DFT results

Q: What does r²SCAN give for Pd3B (space group P21/c) (no spin)?
A: The computed band gap is 0.00 eV.
When Pd3B (Pnma) is measured, the band gap is 0 eV (metallic, no gap).

Task: estimate the HSE result for Ca7SnNb8F48 (space group Cm).
Answer: computed band gap 1.08 eV

Task: estimate the HSE result for Hg2 P2 Se6 (space group No. 15).
Answer: computed band gap 1.95 eV

Task: estimate the HSE result for ScSnF5·H2O (space group Cm).
Answer: computed band gap 5.02 eV